PBEsol gives the calcium zinc arsenide CaZnAs [No. 12] a computed Eg^dir of 0.764 eV.